Simulation summary

Task: estimate the PBE0 result for ordered Mg0.25Cd0.25Hg0.5Se in I-42m (uniaxial strain ∥ [100]: +1.6%) (remark: without LO-TO splitting).
Answer: highest Γ-point phonon frequency 271 cm⁻¹